[MACE-MPA-0 (machine-learned potential)] LaYBi2 (R-3m, rhombohedral): formation energy = -0.99 eV/atom